DFT-PBE predicts that MgZnTi2O6 (R3) (on the lattice of MgZnHf2O6) has a theoretical band gap E_g of 3.21 eV. WC predicts that Ta3Al3C5 (P63/mmc) (at 5 GPa) has a theoretical band gap E_g of 0.00 eV. HSE06@PBE predicts that SrBiO3 (P21/c) (+3% biaxial strain in the (001) plane) has a theoretical band gap E_g of 1.02 eV. GW (G0W0@PBE) gives cubic titanium germanide (TiGe) (F-43m) a theoretical band gap E_g of 0.49 eV. DFT-PBEsol predicts that a free-standing 2D crystal of Ge₂WCrTe₆ (both in-plane lattice constants changed by +4.8%) has a theoretical band gap E_g of 0.00 eV. HSEsol gives double perovskite Rb₂KScF₆ (Fm-3m) a theoretical band gap E_g of 8.58 eV. DFT-PBE predicts that orthorhombic Mg₃HgSTe₃ (Pmm2) (+1% uniaxial deformation along [100]) has a theoretical band gap E_g of 1.18 eV. DFT-PBE gives tetragonal Sn₃S₂Te (I4/mmm) (using the Pb₃S₂Te cell parameters) a theoretical band gap E_g of 0.00 eV.